With r2SCAN+U, we obtain for Ni8CrGe7Te8O48 (space group P312) a volumetric mass density of 6.14 g/cm^3 and an E_compound − E_competing phases of 26 meV atom⁻¹.
With r2SCAN meta-GGA, we obtain for CaPbMg₁₄Te₁₆ (space group Pmm2) a volumetric mass density of 3.88 g/cm^3, an E_compound − E_competing phases of 48 meV atom⁻¹ and a cohesive energy (E_coh) of 3.07 eV/atom.
With DFT-LDA, we obtain for BaYbO₂ (space group R3̄m) a volumetric mass density of 9.07 g/cm^3, an E_compound − E_competing phases of 20 meV atom⁻¹ and an electronic density of states at the Fermi level N(E_F) of 1.10 per eV per atom.
Calculations on Li₄MgN₂ (space group R3̄m) with r2SCAN meta-GGA yield a volumetric mass density of 2.04 g/cm^3 and a cohesive energy (E_coh) of 3.09 eV/atom.
Calculations on Ti₃TeS₄ (space group R3̄m) with r2SCAN meta-GGA yield a volumetric mass density of 4.14 g/cm^3, an E_compound − E_competing phases of 36 meV atom⁻¹, a cohesive energy (E_coh) of 4.95 eV/atom and an electronic density of states at the Fermi level N(E_F) of 0.47 per eV per atom.
Calculations on Mg25Te2S23 (space group Immm) with r2SCAN meta-GGA yield a volumetric mass density of 2.90 g/cm^3 and a cohesive energy (E_coh) of 3.89 eV/atom.
Calculations on Nb₄₉Ge₂₃ (space group Pm) with r2SCAN meta-GGA yield a volumetric mass density of 8.34 g/cm^3, an E_compound − E_competing phases of 31 meV atom⁻¹, a cohesive energy (E_coh) of 6.08 eV/atom and an electronic density of states at the Fermi level N(E_F) of 0.42 per eV per atom.
With r2SCAN+rVV10, we obtain for ordered In₀.₅Al₀.₅Se (space group I4/mcm) a volumetric mass density of 4.96 g/cm^3, a cohesive energy (E_coh) of 3.78 eV/atom and an electronic density of states at the Fermi level N(E_F) of 0.053 per eV per atom.
Calculations on Pt₄Cu₄Be₈H (space group P4mm) (no spin) with r2SCAN meta-GGA yield a volumetric mass density of 10.61 g/cm^3, a cohesive energy (E_coh) of 4.55 eV/atom and an electronic density of states at the Fermi level N(E_F) of 0.294 per eV per atom.
Calculations on Mn₂C (space group P3̄1m) with r2SCAN meta-GGA yield a volumetric mass density of 6.50 g/cm^3, an E_compound − E_competing phases of 37 meV atom⁻¹, a cohesive energy (E_coh) of 4.73 eV/atom and an electronic density of states at the Fermi level N(E_F) of 0.58 per eV per atom.
With r2SCAN meta-GGA, we obtain for MgHfO₃ (space group R3̄) a volumetric mass density of 7.27 g/cm^3, an E_compound − E_competing phases of 56 meV atom⁻¹ and a cohesive energy (E_coh) of 6.73 eV/atom.
Calculations on RhVO₄ (space group Cmcm) with r2SCAN meta-GGA yield a volumetric mass density of 5.02 g/cm^3, an E_compound − E_competing phases of -39 meV atom⁻¹ and a cohesive energy (E_coh) of 5.44 eV/atom.